Computed values

* S1 Se7 Sn4 (R3m): rVV10 shear modulus (Hill average) 14.94 GPa, Young's modulus (Hill average) 38.54 GPa, highest zone-centre vibration of the computed cell 256.6 cm⁻¹, energy of mixing from SnSe2 and SnS2 in the R-3m structure 3.465 meV/atom, Poisson's ratio (Hill average) 0.290
* Ag1 As1 Li1 Na1 (F-43m): PET-MAD-S 1.6 (machine-learned potential) shear modulus (Hill average) 16.74 GPa, Young's modulus (Hill average) 44.80 GPa, elastic constant C11 57.37 GPa, elastic constant C12 40.68 GPa, elastic constant C44 26.59 GPa, Poisson's ratio (Hill average) 0.339